Computed values

With HSE06 ΔSCF on r²SCAN+rVV10 geometries, we obtain for a surface Hf atom (bonded to 6 O, and to O of the adsorbate; 1.1 Å below the adsorbate-free surface's top heavy atom) beside intact adsorbed SiMe3(OMe) on pristine monoclinic HfO2(-111) (coverage = 0.76/nm2) (remark: its lab check passed, but had no case like this; its calibration, in a metal, may not carry over; less sure for a transition metal in a compound) a Hf 4f7/2 binding energy (referenced to the vacuum level of the adsorbate-free surface, calibrated to one measured line) of 21.90 eV.